DFT results

Task: estimate the DFT-r2SCAN result for tetragonal NiCo2O4 (space group I41/amd, no. 141).
Answer: cell length a 5.666 Å and length of lattice vector c 8.013 Å

Q: What does MS2 give for monoclinic InAl3P3As (space group Pm, no. 6)?
A: The mean atomic volume is 22.3 A^3/atom.

Task: estimate the r2SCAN+rVV10 result for rhombohedral Be6NiZn (space group R-3m, no. 166).
Answer: mean atomic volume 8.8 A^3/atom

Task: estimate the DFT-HSE06 result for a (110)-oriented tetragonal Ti4IrCu surface (space group P4/mmm, no. 123) (4.2 Å thick).
Answer: calculated bandgap 0.00 eV

Q: What does DFT-HSE06 give for Ta substituting for Al (site 3 of 3) in Al4CO4 (space group Cmc21) (1 in 16)?
A: The calculated maximum bandgap in the neighbourhood of the Fermi energy is 3.192 eV and the calculated HOMO-LUMO energy gap ΔEHL is 1.595 eV.

Task: estimate the DFT-HSE06 result for neutral Vac_Nb in tetragonal Hf4NbC2N3 (space group I4mm, no. 107) (simulation box of 50 atoms).
Answer: density of states within about 0.4 eV of the Fermi energy 0.199 states/eV per atom

Q: What does DFT-r2SCAN give for Ta_Ti in tetragonal Ti2In3 (space group P4/m, no. 83) (on 1 of 12 sublattice sites)?
A: The cell length a is 6.756 Å, the length of lattice vector c is 4.324 Å, the average of the 12 shortest interatomic distances from the doping site is 3.030 Å and the relative variation of the volume per atom is -0.005 %.

Task: estimate the DFT-HSE06 result for Sb substituting for Zr in rock-salt ZrC (space group Fm-3m) (1 in 16) (remark: doubtful: it includes the strain energy of another functional's geometry).
Answer: substitution energy 6.58 eV

Task: estimate the DFT-PBEsol result for neutral Vac_Pt (site 2 of 3) in tetragonal Ca2Pt4ZnSn3 (space group P-4m2, no. 115) (30-atom cell, μi = μi(pure element)).
Answer: E_form 0.66 eV

Task: estimate the r2SCAN+D3(BJ) result for a freestanding sheet of trigonal ZrP2O6F2 (space group P-3m1, no. 164) (2 ML).
Answer: ionization potential (IP) 8.36 eV

Q: What does DFT (LDA) give for InGa2Al2As5 (space group Cm) (remark: doubtful: it includes the strain energy of another functional's geometry)?
A: The formation energy is -0.14 eV/atom.

Q: What does sX-LDA give for Mg_Hg in cinnabar-type HgSe (space group P3221, no. 154) (on 1 of 12 sublattice sites)?
A: The calculated maximum bandgap in the neighbourhood of the Fermi energy is 1.094 eV and the calculated HOMO-LUMO energy gap ΔEHL is 1.094 eV.
In experiments on undoped HgSe (F-43m), the band gap is 0.0 eV (zero-gap material).

Task: estimate the r2SCAN+D4 result for S_I in rhombohedral LaFBrI (space group R3m, no. 160) (on 1 of 7 sublattice sites).
Answer: total magnetic moment per cell 1 Bohr magnetons and maximum local spin moment 0.711 Bohr magnetons

Q: What does r2SCAN+D3(BJ) give for a (100)-oriented tetragonal MgBeSn2As4 surface (space group I-4, no. 82) (11.6 Å thick)?
A: The E_vac − E_CBM is 3.85 eV.

Task: estimate the DFT-r2SCAN result for a (100)-oriented monoclinic RhAu3Cu4 surface (space group C2/m, no. 12) (10.0 Å thick).
Answer: surface energy per unit area 1.56 J/m^2

Q: What does HSE12 give for a (110)-oriented film of CaPdBi (with a thickness of about 7 Å)?
A: The calculated bandgap is 0.00 eV.